DFT results

| formula | space group | system | theory | remark | result |
|---|---|---|---|---|---|
| Al4Pt2RhRu | P4mm | Va(Pt)[0] (next to 8 Al, 5 Pt and 1 Ru), 32-atom cell, from the pure elements | MACE-MPA-0 (machine-learned potential) | - | E_form 1.59 eV |
| Pb3CdS4 | Imm2 | (100) surface, 10.1 Å film | r²SCAN+rVV10 | - | IP 5.14 eV |
| AlAs6In6Sb | R3m | Va(As)[0] (site 2 of 6), 42-atom cell, from the pure elements | SevenNet-0 (machine-learned potential) | - | E_form 1.52 eV |
| CHf3N4Zr2 | I4mm | - | DFT-r2SCAN | - | elastic stiffness constant C33 547.5 GPa; elastic stiffness constant C44 147.8 GPa; Hill-averaged Poisson ratio 0.233; longitudinal sound speed in the polycrystalline material 6.753 km/s; aggregate shear-wave velocity VS 3.986 km/s; elastic Debye temperature θD 574.6 K |
| Au2V3(110) surface | I4/mmm | 8.6 Å film | HISS | doubtful: it includes the strain energy of another functional's geometry | γ_surf 1.83 J/m2 |
| Ta3W4 | I4/mmm | (001) surface, 11.3 Å film | DFT-HSE06 | - | computed bandgap 0.00 eV |
| Sr6GeN2 | C2/m | (010) surface, 7.9 Å film | DFT-PBEsol | - | electron work function 2.50 eV |
| W4Mo4CoNi | P1 | - | EAM (force field) | - | Voigt–Reuss–Hill shear modulus 106.8 GPa; Young's modulus (Voigt–Reuss–Hill average) 278.7 GPa; maximum phonon frequency at Γ (simulation cell) 266.6 cm^-1; enthalpy of mixing ΔH_mix from the Cm end members W2Mo2Co and W2Mo2Ni 0.034 meV per atom; Hill-averaged Poisson ratio 0.305; longitudinal sound speed in the polycrystalline material 5.315 km/s |
| In7P6As | R3m | Ge substituting for In (site 2 of 7), 1 in 21 | DFT-r2SCAN | - | cell parameter a 4.195 angstrom; cell length c 71.72 angstrom; average distance from the dopant site to its 4 nearest neighbors 2.441 angstrom; volumetric strain based on volume per atom -0.350 % |
| B1 indium monoarsenide | - | Ru(In), 1 in 16 | DFT-HSE06 | - | DOS near EF (about ±0.4 eV) 0.444 states/eV per atom |
| BaGaInPd(11-20) surface | R3m | 8.9 Å film | rMS-RPBEl | doubtful: it includes the strain energy of another functional's geometry | γ_surf 0.58 J/m2 |
| HgZn4S3Te2 | R3m | - | DFT-r2SCAN | - | effective mass of electrons 0.12 m0 |
| IrPt | P4/nmm | Cu substituting for Ir, 1 in 16 | MACE-MPA-0 (machine-learned potential) | - | substitution energy 0.18 eV |
| Cd2MgS7Zn4 | Cm | As(S) (site 6 of 7), 1 in 14 | PET-OMat-S+D3(BJ) (machine-learned potential) | - | substitution energy 2.67 eV |
| InS4Sc8 | I4/m | - | PET-OMat-S (machine-learned potential) | - | ΔHf -1.19 eV/atom |
| Cr2PdTe6 | P-31m | - | rVV10 | - | DOS near EF (about ±0.2 eV) 0.447 states/eV per atom; DOS spin polarization near EF 27.81 %; Voigt–Reuss–Hill shear modulus 15.91 GPa; Young's modulus (Voigt–Reuss–Hill average) 42.24 GPa; elastic stiffness constant C11 75.95 GPa; elastic stiffness constant C12 32.48 GPa |
| CuGaV2 | P21/m | - | PET-OMat-S (machine-learned potential) | - | ΔHf -0.08 eV/atom |
| Rh2Ta | Cmcm | - | HISS | - | computed bandgap 0.00 eV |
| Rh6SbSn | Fm-3m | Va(Sn)[0], 32-atom cell | HSE12s | - | DOS near EF (about ±0.4 eV) 0.578 states/eV per atom |
| ilmenite cobalt titanium trioxide(0001) surface | - | 4.6 Å film | rigid-ion Morse (force field) | - | γ_surf 0.93 J/m2 |
| B3 beryllium monosulfide | - | Sn(S), 1 in 16 | mTASK | - | total spin moment per cell 2 μ_B; max. atomic spin moment ms 0.707 μ_B |
| Nb3Rh | Pm-3n | - | DFT-PBEsol | - | DOS near EF (about ±0.4 eV) 0.911 states/eV per atom |
| ClF3K2Pd | Amm2 | In(Pd), 1 in 4 | PET-OMat-S+D3(BJ) (machine-learned potential) | - | substitution energy -2.20 eV |
| La2O5Te2Zr2(101) surface | I4/mmm | 12.2 Å film | r²SCAN+D3(BJ)-ATM | - | IP 3.36 eV |
| Co3CuNb2 | R-3m | Va(Nb)[0], 24-atom cell, from the pure elements | PET-OMat-S (machine-learned potential) | - | E_form 2.16 eV |
| Au7Ca | Fm-3m | Va(Ca)[0], 32-atom cell | DFT-HSE06 | - | DOS near EF (about ±0.4 eV) 0.299 states/eV per atom |
| Cu4NaS4 | P-3m1 | - | DFT-PBEsol | - | average volume per atom 16.4 A^3/atom |
| A15 molybdenum(001) surface | - | 5.6 Å film | MS0 | - | DOS near EF (about ±0.2 eV) 1.371 states/eV per atom |
| Hg3As2Cl2 | P-1 | Br substituting for Cl, 1 in 10 | r²SCAN+D3(BJ) | - | cell parameter a 4.391 angstrom; b lattice parameter 5.972 angstrom; cell length c 8.364 angstrom; mean nearest-neighbor distance dNN of the dopant site 2.547 angstrom; volumetric strain based on volume per atom 0.598 % |
| H6LiNa2Rh | P-3m1 | Va(Li)[0], 60-atom cell | DFT-HSE06 | - | computed max. energy gap near EF 3.812 eV; computed energy separation between the highest filled and lowest empty states 0.000 eV |
| AlCu2FeO4(11-20) surface | P-3m1 | 7.0 Å film | DFT-HSE06 | - | IP 5.28 eV |
| GeInLa3 | Fmmm | - | MACE-MPA-0 (machine-learned potential) | - | ΔHf -0.60 eV/atom |